Computed values

BeIn2At4 (P21), gap: HSE06, wavelength: 589, thickness: 500 | PBE with spin-orbit coupling, by independent particles and with the shift to HSE06's gap | IPA optical dielectric constant including spin-orbit interaction 8.03